First-principles data

HSE06//r2SCAN+rVV10 run on initially bare 4H-SiC(11-20), after adsorbing 18.6 F per nm², removal of one surface atom as SiF3(g), 1.07 nm² cell (remark: not checked against measurements; a rebuilt layer, which a real surface needn't reach; an upper bound) finished: E_rem, lowest value among the sites found, any ligands sourced from the surface = 3.08 eV
RPBE//r2SCAN+rVV10 run on initially clean ZrN(100) after adsorption of 14.3 O atoms per nm², removal of one surface atom as NO(g), 0.84 nm² cell (remark: not checked against measurements; a rebuilt layer, which a real surface needn't reach; an upper bound; the slab may be too thin) finished: E_rem, lowest value among the sites found, any ligands sourced from the surface = 5.04 eV